With HSE06, we obtain for the (010) surface of VRh5 (Cmmm) (22.5 Å film) a vacuum work function of 4.64 eV.

Calculations on the (110) surface of AuAg5 (P4/mmm) (8.2 Å film) with r2SCAN+SOC yield a vacuum work function of 4.27 eV.